gas-phase ligand exchange Co(acac)2 + AlH(CH3)2 → CoH(acac) + Al(acac)(CH3)2, acac: acetylacetonate; r²SCAN-D4//ωB97X-D3(BJ) (remark: not checked against measurements); transition-state enthalpy (298 K, quartet, step 1 of 2) relative to infinitely separated reactants -84.3 kJ mol⁻¹
hydroxylated α-Al₂O₃(0001) (15.3 bridging OH/nm²), band of the C-H stretch of CH bonded to two C (5 modes per cell) at the reacting site after the step O-H* + SiPh(OMe)3 → O-SiPh(OMe)2* + MeOH, lateral cell size 1.4 nm²; DFT (PBEsol) (remark: such values missed their lab check in r2SCAN+rVV10; the product may have lower forms); mean harmonic wavenumber weighted by IR intensity 3092 cm^-1
diamond-cubic Ge in Fd3̄m, Cu_Ge center, at the measured lattice, charge -1, spin 1, about C3v symmetry, nucleus: Cu with 4 Ge at 2.31 to 2.35 Å, part of the defect and with the most spin; PBEsol on HSE06 geometries (remark: the ground state is unsure; probably depends on the cell's size; sensitive to the k-mesh); Voronoi atomic spin population ρ 0.215 electrons
gas-phase ion-pair formation e⁻ + Ta(NtBu)(NMe2)3 → Ta(NtBu)(NMe2)2⁻ + NMe2⁺ (rearranged) + e⁻; PBE0-D3(BJ)//ωB97X-D3(BJ) (remark: not checked against measurements); E_th (thermochemical, 0 K) 9.33 eV
monoclinic ZrO2 in P21/c, interstitial O, net spin 0 μB at charge +2 and 1 μB at charge +1; HISS (remark: a lower electronic state was found; one charge is never the lowest (negative U); the carrier changes its orbital on the way; the host also self-traps holes; such barriers missed their lab check, and real ones can be far lower); classical barrier to hole trapping by the defect in charge state +1, from configuration-coordinate curves 0.18 eV; nonradiative hole capture barrier in the Marcus approximation, charge state +1 before capture 0.24 eV
amorphous In-Ga-Zn oxide (In:Ga:Zn = 10:1:1), In atom (bonded to 5 O; 3.70 Å from the defect) at an O vacancy holding one H (charge +1; as H on metal; the missing O was bonded to 3 In and 1 Ga; nearest metals Ga at 1.9 Å, In at 2.3 Å, In at 2.5 Å, In at 2.8 Å and In at 3.5 Å); LAK on r²SCAN geometries (remark: such values missed their lab check, which had only other elements; a learned potential made the glass); ¹¹⁵In nuclear quadrupole coupling constant (C_Q) 177 MHz
TiB2 in P6/mmm, C migration by the interstitial mechanism, in the slowest direction, along [001]; RPBE + harmonic transition-state theory on rescaled r²SCAN geometries and vibrations (remark: not checked against measurements; one hop wasn't confirmed by a DFT saddle, so a barrier may be higher; most of the impurity would be trapped at vacancies, so a measured diffusivity would be lower; reaching this path from the most stable site may cost more); log₁₀ D (D in m²/s) at 100 °C -14.5; log₁₀ D (D in m²/s) at 400 °C -10.8; log₁₀ D (D in m²/s) at 800 °C -9.1; diffusion E_a (local Arrhenius slope, 400 °C) 0.62 eV; log10 of the diffusion pre-exponential factor D_0 (m²/s) at 400 °C -6.2
clean GaSb (110), reaction NH3(g) → NH2* + H* (dissociative adsorption; NH2 goes to the Ga atom and H to the Sb atom) at two bonded surface atoms (bare Ga and bare Sb), 1.58 nm² slab cell; transition-state theory on r²SCAN+rVV10 (remark: this method missed its lab check on barriers); decadic logarithm of the rate per available site in 1/s, from the gas phase over the barrier, at 1 Torr and 400 °C -3.1; decadic logarithm of the rate per available site in 1/s, from the gas phase over the barrier, at 1 Torr and 550 °C -2.0; decadic logarithm of the rate per available site in 1/s, from the gas phase over the barrier, at 1 Torr and 700 °C -1.1; log10 of the surface reaction rate constant in s⁻¹, starting from the adsorbed state, at 400 °C -1.0; log10 of the surface reaction rate constant in s⁻¹, starting from the adsorbed state, at 550 °C 1.7; log10 of the surface reaction rate constant in s⁻¹, starting from the adsorbed state, at 700 °C 3.6
electron-impact ion-pair formation from gas-phase HfCl₄(CO) giving HfCl₃(CO)⁺ and Cl⁻; CCSD(T)//ωB97X-D3(BJ) (remark: not checked against measurements); E_th (thermochemical, 0 K) 8.28 eV
reaction Mo(N(CH3)2)4* → Mo(N(CH3)2)3* + N(CH3)2* on Si-terminated tetragonal MoSi2(112) precovered with 3.6 N(CH3)2 per nm², simulation cell of 1.65 nm² in the surface plane; rev-vdW-DF2; d(Mo–N) at the transition state for the bond being cleaved 2.81 Å; magnitude of the TS imaginary frequency with the slab atoms held fixed 54 cm^-1; q_Bader(ads) at the TS -0.32 e; E_ZPE(TS) − E_ZPE(IS) -0.03 eV
BP:S (F-43m, [S] = 1.3×10²¹ cm⁻³, 3.12% of the P sublattice), periodic neutral impurities, r2SCAN lattice of the undoped host, spin-orbit coupling neglected; HSE06 on r²SCAN geometries (remark: this method missed its lab check); calculated band gap change of the undoped host at the same electron concentration in a jellium background -0.033 eV; electron optical effective mass (undoped host, same electron concentration, jellium background) 0.407 m₀; bare free-carrier plasmon energy of the impurity-free host with the same number of added electrons in jellium 2.13 eV
zinc-blende GaAs, K hopping between interstitial positions, path: the lowest for long-range travel, charge +1; r2SCAN meta-GGA (remark: it may have changed its form; this method missed its lab check); migration energy at +2% biaxial strain in the (001) plane for the most favorable orientation 1.217 eV